Li$_{7}$TaO$_{6}$ (space group R3), absolute temperature 300 K / r2SCAN / κ$_{ph}$: 3.8 W/(m K) / lattice thermal conductivity without isotope scattering: 3.8 W/(m K) / κ$_{lat}$ (grain size 100 nm): 2.9 W/(m K) / thermal diffusivity α (lattice only): 1.2 mm²/s / constant-volume volumetric heat capacity ρc_v: 3.24 MJ/(m³ K) / heat-capacity-weighted anharmonic phonon linewidth as a percentage of frequency: 4.4
Mn$_{2}$V$_{3}$O$_{8}$ (space group C2/m), absolute temperature 600 K / r2SCAN+U / κ$_{ph}$: 3.0 W/(m K) / lattice thermal conductivity without isotope scattering: 3.0 W/(m K) / κ$_{lat}$ (grain size 100 nm): 2.6 W/(m K) / thermal diffusivity α (lattice only): 0.87 mm²/s / constant-volume volumetric heat capacity ρc_v: 3.49 MJ/(m³ K) / heat-capacity-weighted anharmonic phonon linewidth as a percentage of frequency: 7.3
SnMoO$_{2}$ (space group P2/c), absolute temperature 300 K / r2SCAN+U+rVV10 (remark: metallic, and in good metals electrons carry most of the heat; the lattice part leaves out scattering by electrons, so may be too high) / lattice thermal conductivity (κ$_{l}$) along [100]: 5.6 W/(m K) / lattice thermal conductivity along [010]: 7.7 W/(m K) / c-axis lattice thermal conductivity: 8.3 W/(m K)
Ca$_{2}$NiCoSi$_{4}$O$_{12}$ (space group C2), absolute temperature 600 K / r2SCAN+U / lattice thermal conductivity (κ$_{l}$) along [100]: 3.2 W/(m K) / lattice thermal conductivity along [010]: 2.9 W/(m K) / c-axis lattice thermal conductivity: 5.6 W/(m K)
ordered Ge$_{0.4375}$Si$_{0.5625}$ (space group Pm), absolute temperature 300 K / r2SCAN / κ$_{ph}$: 37 W/(m K) / lattice thermal conductivity without isotope scattering: 40 W/(m K) / κ$_{lat}$ (grain size 100 nm): 8.7 W/(m K) / thermal diffusivity α (lattice only): 22 mm²/s / constant-volume volumetric heat capacity ρc_v: 1.66 MJ/(m³ K) / heat-capacity-weighted anharmonic phonon linewidth as a percentage of frequency: 0.34
AlCrSe$_{3}$ (space group Pnma), absolute temperature 600 K / r2SCAN / lattice thermal conductivity (κ$_{l}$) along [100]: 3.1 W/(m K) / lattice thermal conductivity along [010]: 11 W/(m K) / c-axis lattice thermal conductivity: 3.2 W/(m K)
CuAlGeS$_{4}$ (space group I$\bar{4}$), absolute temperature 300 K / r2SCAN / lattice thermal conductivity (κ$_{l}$) along [100]: 9.1 W/(m K) / lattice thermal conductivity along [010]: 9.1 W/(m K) / c-axis lattice thermal conductivity: 9.5 W/(m K)
BaSrTeSe (space group R3m), absolute temperature 300 K / r2SCAN+rVV10 / κ$_{ph}$: 5.2 W/(m K) / lattice thermal conductivity without isotope scattering: 5.3 W/(m K) / κ$_{lat}$ (grain size 100 nm): 3.7 W/(m K) / thermal diffusivity α (lattice only): 4.7 mm²/s / constant-volume volumetric heat capacity ρc_v: 1.11 MJ/(m³ K) / heat-capacity-weighted anharmonic phonon linewidth as a percentage of frequency: 0.96